Calculated properties

oxidation by aqueous H₂O₂ of the Si–Si bond in silicon modeled as a Si(SiH₃)(OH)₂–SiH₃ cluster, 4 further explicit waters, etchant at 1 mol/L, multistep oxidation
functional: LC-ωPBE-D3(BJ)/SMD//B3LYP-D4
remark: this method missed its lab check
Gibbs energy of the reactant complex relative to the separated reactants (25 °C): 16.7 kJ/mol
Gibbs energy of the intermediate relative to the separated reactants (adduct, 25 °C): 76.5 kJ/mol
Gibbs energy of the second transition state relative to the separated reactants (Si-O forms, Si-Si breaks, O-O breaks and H transfer, 25 °C): 108.8 kJ/mol
Gibbs energy of the product complex relative to the separated reactants (25 °C): -526.2 kJ/mol

diamond cubic elemental silicon, Bi_Si–Nᵢ pair, charge +1, spin 1/2, about Cs symmetry, nucleus: Si with 3 Si at 2.34 Å and 1 Bi at 2.71 Å, 6.0 Å from the atom with the most spin
functional: DD-PBE0 on HSE06 geometries
remark: sensitive to the k-mesh; the isotropic part lacks core polarization
isotropic ²⁹Si hyperfine coupling a: -58.8 MHz
axial ²⁹Si hyperfine coupling b (A∥ = a + 2b): -19.8 MHz

magnesium monoxide (space group Fm3̄m, No. 225), Os_Mg defect, charge -1, spin 1/2, about D4h symmetry, nucleus: Mg with 6 O at 2.07 to 2.16 Å, 2.94 Å from the atom with the most spin, mean of 8 alike
functional: HSE06
quadrupole coupling eQVzz/h of ²⁵Mg: 2.61 MHz
field-gradient asymmetry η: 0.40
net spin on the atom (in its Voronoi cell): 0.002 electrons

clean Cu(111), C atom (bonded to 3 H and C; one of 2 alike) of intact adsorbed iPrOH, coverage 1.14 per nm²
functional: RPBE ΔSCF on r2SCAN+rVV10 geometries
remark: not checked against measurements; the hole is probably overscreened in this small cell
core-level C 1s binding-energy shift (relative to C bonded to 3 H and C in gaseous iPrOH, a mean over 2 such atoms, after adding the adsorbate-free surface's work function): -1.07 eV

carborundum (space group P6₃mc, No. 186), substitutional C on the Si site at the C core of the vacancy Frank partial, 4H polytype, Burgers vector 1/4[0001], line along ⟨11-20⟩, fault plane (0001), lowest core structure found, one defect per 12.3 Å of line
functional: r2SCAN
distance from C to its nearest atom (at the core, charge 0): 1.53 Å
Löwdin charge of C (at the core, charge 0): 0.09 e
distance of its best site from the core's centre (charge 0): 2.3 Å
excess Voronoi volume of its best site in the clean core (charge 0): -10.8 %

initially bare Al(111), then modified (added F: 10.9 per nm²), recoil ejection of F from the surface, kick along the outward normal to the F atom, which has 1 F-Al bond to the surface and is outermost, 0.83 nm² cell at 0 K, one trajectory after a recoil of 8.906 eV
functional: r2SCAN molecular dynamics
greatest force pulling the F back: 4.53 eV/Å
rise of the F at the greatest force: 0.45 Å
angle of its flight from the normal (as the F comes clear): 10 degrees
kinetic energy of its lateral motion (as the F comes clear): 0.06 eV
kinetic energy of the slab (as the F comes clear): 0.48 eV
largest displacement in the slab (as the F comes clear): 0.40 Å

regular N atom (as a self-trapping site) near the interface of SiO2 on Si3N4, 6.2 Å into the amorphous Si3N4 from interface 2, at a site bonded to 3 Si, Fermi level at the VBM of amorphous Si3N4
functional: HISS
remark: one site in one model; the carrier is trapped on other atoms nearby; not checked against measurements
formation energy from the neutral site as built (charge +1): -0.32 eV

an O vacancy with added H near the interface of Hf0.5Zr0.5O2/SiO2 on Si(001), 0.1 Å into the amorphous SiO2 from interface 2, the first interface of SiO2 with Hf0.5Zr0.5O2
functional: r2SCAN
remark: one site in one model; not checked against measurements
passivation reaction energy (negative if exothermic) exchanging atoms with H2 molecules (Fermi level at mid-gap of Si): -1.03 eV

a-In–Ga–Zn–O with cation ratio In:Ga:Zn = 2:3:1, O atom (bonded to 3 In and 1 Ga; 4.00 Å from the defect) at interstitial H (charge -1; as a hydroxyl; nearest metals Ga at 2.6 Å, Ga at 2.6 Å, Ga at 2.8 Å, Ga at 3.4 Å and Zn at 3.4 Å)
functional: HSE06 on r2SCAN geometries
remark: such values missed their lab check; a learned potential made the glass; it may ionize in a larger cell; metals trap two of the electrons, and in HSE06 such forms are almost never as stable as charge +1; the sign means little, as η is near 1
quadrupole coupling C_Q of ¹⁷O: 2.74 MHz

a-In–Ga–Zn–O with cation ratio In:Ga:Zn = 5:1:6, Ga atom (bonded to 4 O; 3.39 Å from the defect) at interstitial H (charge +1; as a hydroxyl; nearest metals In at 2.6 Å, In at 2.7 Å, In at 2.7 Å, Zn at 2.9 Å and Ga at 2.9 Å)
functional: HSE06 on r2SCAN geometries
remark: such values missed their lab check; a learned potential made the glass; includes a lasting rearrangement of the glass
quadrupole coupling C_Q of ⁷¹Ga: 10.9 MHz

ScAl (space group Pm3̄m, No. 221), vacancy-assisted silver migration, on Sc's site, paired with a vacancy of Sc
functional: optB86b-vdW on r2SCAN geometries
remark: the same calculation in r2SCAN missed its lab check; the whole cell distorts, so it may depend on the cell's size; an upper bound
activation energy of diffusion at a fixed vacancy concentration: 1.45 eV

SrTiO₃ in the cubic Pm-3m structure with 12.5% of the Ti atoms replaced by Nb (2.1×10²¹ cm⁻³), periodic array of neutral dopants, at the undoped r2SCAN lattice, no spin-orbit coupling
functional: r2SCAN
remark: not checked against measurements; forms that distort the whole host were lower
dopant scattering potential for electrons (rms matrix element times cell volume, between states 0.80 Å⁻¹ apart and 0.09 eV from the band edge): 37 eV Å³